At the PBE level, a neutral vacant Al site (Va_Al) in InAlAsSb (Pmm2, #25) (32 atoms/cell) (remark: doubtful) shows a net spin moment of the cell of 0.185 μB and a largest spin moment on one atom of 0.020 μB.